{"compound": "AlB₂PAs₂", "space_group": "Imm2", "system": "at p = 5 GPa", "method": "r2SCAN", "maximum first-shell P–neighbour separation r_max [angstrom]": 1.958, "change in cell volume [%]": -3.837}
{"compound": "TiRhBi", "space_group": "F4̄3m", "method": "PBEsol", "bulk elastic modulus [GPa]": 139}